DFT results

the reaction CH3CH2I* → CH2CH2I* + H* on Rh(111) precovered with 9.9 F per nm² (1.01 nm² cell) was studied in rev-vdW-DF2 (remark: not checked against measurements), where its energy of reaction with all species adsorbed separately equals 0.52 eV.

the reaction Al(C2H5)* → Al* + C2H5* on Al-terminated D023-ZrAl3(110) was studied in r2SCAN+rVV10//rev-vdW-DF2 (remark: this method puts whole depositions too far uphill), where its energy of reaction with all species adsorbed separately equals 0.21 eV.

O2* dissociation to 2 O* on Ir(211) + 1.6 hfac/nm² (1.82 nm² cell, hfac: hexafluoroacetylacetonate) was studied in rev-vdW-DF2 (remark: not checked against measurements), where its energy of reaction with all species adsorbed separately equals -2.01 eV.

Hf(CH3)* + H* → Hf* + CH4* on Hf/N-terminated HfN(100) was studied in optB88-vdW//rev-vdW-DF2 (remark: this method puts whole depositions too far uphill), where its energy of reaction with all species adsorbed separately equals 0.92 eV.

the reaction Ru(EtCp)* → Ru(cyclo[C(CH2CH2)CHCHCHCH])* + H* on Al/Ru-terminated RuAl(110) was studied in rev-vdW-DF2 (remark: this method puts whole depositions too far uphill), where its energy of reaction with all species adsorbed separately equals 0.04 eV.

Within optB88-vdW//rev-vdW-DF2, SiH2Cl2* → SiHCl2* + H*, Ni/Si-terminated NiSi(111), 1.9 Me-amd nm⁻² precoverage (1.54 nm² cell, Me-amd: N,N'-dimethylacetamidinate) (remark: not checked against measurements; an adsorbed state may be short-lived; the layer rearranges into a higher form than its reference, and a lower one may exist; the search may have missed a lower arrangement of the layer) is found to have an energy of reaction with all species adsorbed separately of -1.09 eV.

Within RPBE//rev-vdW-DF2, CH3CNCH3* dissociating to CH3CNCH2* + H* on Al/Cu-terminated θ-CuAl2(101) (remark: not checked against measurements) is found to have an energy of reaction with all species adsorbed separately of 0.62 eV.

dissociation of adsorbed CH3C(CH3)NCHCHN into CH3C(CH2)NCHCHN* and H* on Al-terminated NiAl(100) was studied in rev-vdW-DF2 (remark: not checked against measurements), where its energy of reaction with all species adsorbed separately equals -0.45 eV.